Calculated properties

Formula  Space group  Functional  Remark  Energy of mixing from Ti3CoIr2Al6 and Nb3CoIr2Al6 in the Cmmm structure [meV/atom]
TiNb2CoIr2Al6  Cmmm  DFT (LDA)  doubtful: it includes the strain energy of another functional's geometry  -14.65